DFT results

According to r2SCAN+rVV10, C$_6$H$_4$N$_3$NaO$_3$S in P2$_1$/c has a shortest C–H bond length of 1.08 Å, a shortest N–N bond length of 1.13 Å, a shortest C–C bond length of 1.38 Å, a shortest O–S bond length of 1.46 Å and a shortest Na–O bond length of 2.26 Å.
According to r²SCAN, Mg$_3$ZrAg$_4$ in P4/mmm has a shortest Mg–Ag bond length of 2.84 Å and a shortest Zr–Ag bond length of 3.01 Å.
At the r²SCAN level, Sc3GaB4 in Pmmm shows a shortest B–B bond length of 1.78 Å, a shortest Sc–B bond length of 2.50 Å and a shortest Ga–B bond length of 2.54 Å.
At the r²SCAN level, B4CO4 in I-4 shows a shortest B–O bond length of 1.49 Å and a shortest B–C bond length of 1.56 Å.
According to r²SCAN, Ru-1212 (Sr$_2$GdCu$_2$RuO$_8$) in P4/mbm has a shortest Cu–O bond length of 1.92 Å, a shortest Ru–O bond length of 1.93 Å, a shortest Gd–O bond length of 2.42 Å and a shortest Sr–O bond length of 2.63 Å.
At the r²SCAN level, PuRhHg in Cmcm shows a shortest Rh–Hg bond length of 2.75 Å and a shortest Pu–Rh bond length of 2.80 Å.
At the r2SCAN+U level, LiNiF4 in P21/c shows a shortest Ni–F bond length of 1.79 Å and a shortest Li–F bond length of 1.99 Å.
At the r2SCAN+rVV10 level, Na$_2$PSe$_2$S in C2/m shows a shortest P–S bond length of 2.03 Å, a shortest P–Se bond length of 2.18 Å and a shortest Na–S bond length of 2.88 Å.